compound & symmetry & functional & result \\
\hline
La6Ir2TeSe3 & C2/m & r²SCAN+rVV10 & unscreened free-electron (Drude) plasma energy 1.93 eV; unscreened plasma energy (minimum over polarisation directions) 1.25 eV; lowest plasmon frequency 11.41 eV; percentage of solar radiation absorbed by an opaque slab 64 %; T_vis of a 10 nm film 58 %; hyperbolic spectral bandwidth Δ(ħω) 0.00 eV \\
Mg8Mn & I4/mmm, #139 & r2SCAN & unscreened free-electron (Drude) plasma energy 6.38 eV; unscreened plasma energy (minimum over polarisation directions) 6.11 eV; lowest plasmon frequency 11.14 eV; −Re(ε)/Im(ε) at a wavelength of 633 nm 1.9; percentage of solar radiation absorbed by an opaque slab 15 %; T_vis of a 10 nm film 22 % \\
TbZn2 & Imma, #74 & r2SCAN & unscreened free-electron (Drude) plasma energy 4.18 eV; unscreened plasma energy (minimum over polarisation directions) 3.70 eV; lowest plasmon frequency 13.28 eV; −Re(ε)/Im(ε) at a wavelength of 633 nm 0.47; percentage of solar radiation absorbed by an opaque slab 40 %; T_vis of a 10 nm film 37 % \\
NiCuZn2 & Pmmn, #59 & r2SCAN & unscreened free-electron (Drude) plasma energy 7.14 eV; unscreened plasma energy (minimum over polarisation directions) 5.99 eV; lowest plasmon frequency 12.80 eV; −Re(ε)/Im(ε) at a wavelength of 633 nm 0.54; percentage of solar radiation absorbed by an opaque slab 31 %; T_vis of a 10 nm film 33 % \\